Computed values

formula; symmetry; system; theory; remark; result; observed
B-niobium(V) oxide; -; uniaxially strained by +1.6% along [010]; HSE06+D3(BJ); -; calculated E_g^dir 4.195 eV; unstrained Nb2O5 (orthorhombic, Pbam): band gap 3.5 eV
ilmenite cadmium metastannate; R-3; uniaxial [0001] strain of +3%, laterally clamped; LDA; doubtful; harmonic average of the effective mass of holes over crystal directions 2.333 m_e; -
PbZn5Se3Te3; P3m1; -; r2SCAN+rVV10; -; cell volume per atom 27.3 Å³ per atom; -
Sn2GeTe6; -; 2D sheet; PBE; -; "DOS near E_F (about ±0.2 eV) 0.703 states/eV per atom; average in-plane Young's modulus Y_2D 20.44 N/m"; -
SnGeSb8S14; P2/m; -; rev-vdW-DF2; -; cell volume per atom 23.9 Å³ per atom; -
lonsdaleite-type tin; -; -; PET-OMAD-S (machine-learned potential); -; c44 15.15 GPa; -
HfGe; Fm-3m; -; optB86b-vdW; -; "c44 24.69 GPa; Poisson's ratio (Voigt–Reuss–Hill average) 0.315; polycrystalline P-wave velocity 4.242 km s⁻¹; transverse acoustic velocity v_T in polycrystalline form 2.206 km s⁻¹; θ_D from elastic constants 271.3 K"; -
ScGaN2; Pna2_1; -; GLLB-SC; -; average electron effective mass 0.49 m_e; -
Cu6GaSi; Pmm2; -; PBEsol; -; DOS near E_F (about ±0.2 eV) 0.272 states/eV per atom; -
ScYAl2O6; P-3m1; +1.6% biaxial (11-20) strain at constant perpendicular cell length; PBEsol; -; average electron effective mass 0.41 m_e; -
VTaCSi; R3m; -; PBEsol; -; formation enthalpy -0.47 eV per atom; -
CuScW2O8; P2; -; PBEsol; doubtful; average electron effective mass 2.43 m_e; -
Sc2YAlN4; P4/mmm; -; PBEsol; -; "c44 149.7 GPa; Poisson's ratio (Voigt–Reuss–Hill average) 0.201; polycrystalline P-wave velocity 9.035 km s⁻¹; transverse acoustic velocity v_T in polycrystalline form 5.529 km s⁻¹; θ_D from elastic constants 804.9 K"; -
AlTaO4; Cmc21; +4.5% shear strain between [001] and [010]; PBEsol; doubtful; harmonic average of the effective mass of holes over crystal directions 1.280 m_e; -
CuMnCl4; Cmmm; -; AM05; doubtful: it relaxed to a cell whose proportions differ from the given one's by over 8%; "DOS near E_F (about ±0.2 eV) 0.535 states/eV per atom; spin polarisation near the Fermi level 97.11 %; largest local magnetic moment (spin contribution) 4.022 μB"; -
CuZnTlSb2; Pmmm; -; PET-MAD-S 1.6 (machine-learned potential); without LO-TO splitting; top zone-centre optical mode 244 1/cm; -
CuAl2B6; C2/m; -; r²SCAN; -; DOS near E_F (about ±0.2 eV) 0.165 states/eV per atom; -
In4Te2SeS; P3m1; +1.5% biaxial (0001) strain at constant perpendicular cell length; PBE+D3(BJ); -; "nearest-neighbor distance averaged over all atoms 2.733 Å; shortest center-to-vertex distance in the Se coordination polyhedron 2.696 Å; longest Se bond length in the first coordination shell 2.696 Å"; -
CaSe2; I4/mmm; uniaxially strained by +3% along [001]; rVV10; -; cell volume per atom 27.6 Å³ per atom; -
gallium niobate; P2_1/c; lattice fixed to that of AlNbO4; PBEsol; -; average electron effective mass 0.87 m_e; -
RuPt; P4/mmm; biaxially strained by -1.6% in the (001) plane; WC; doubtful; energy difference ΔE with respect to the unstrained lattice 10.36 meV per atom; -
MgAl; R-3m; uniaxially strained by -3% along [1-100]; PBE; -; "DOS near E_F (about ±0.2 eV) 0.401 states/eV per atom; ⟨v_F⟩ 12.24 10⁵ m/s; energy difference ΔE with respect to the unstrained lattice 4.401 meV per atom; uniaxial tensile stress (negative in compression) -2.388 GPa"; -
AlIn2GaO6; R3; -; PBEsol; doubtful; harmonic average of the effective mass of holes over crystal directions 1.882 m_e; -
MoReS2Se2; P-6m2; -; PBEsol; -; net magnetic moment μ 0.00 μB per atom; -